Simulation summary

| Compound | Symmetry | Case | Method | Remark | Result | experiment |
|---|---|---|---|---|---|---|
| Mn3Nb2Sc | P4/mmm, No. 123 | at 2 GPa | DFT-r2SCAN | doubtful: the run may have ended in a false, metastable or unconverged electronic or spin state | N(E) within ~0.2 eV of E_F 0.672 states/eV per atom; DOS spin polarization near E_F -66.09 %; largest atomic spin magnetic moment 2.683 Bohr magnetons | - |
| SiZr | F-43m, No. 216 | - | DFT-HSE06 | - | theoretical E_g 0.42 eV | SiZr (B27, Pnma): band gap = 0 eV (metallic, no gap) |
| GaAl2As2Sb | I-4m2 | - | DFT-r2SCAN | - | electron effective mass m* 0.20 m0 | - |
| ferroelectric NNaO2 | - | at 2.5 GPa | DFT-PBEsol | - | lowest optical-branch frequency at the BZ center (negative for an imaginary mode) 151.3 cm^-1 | - |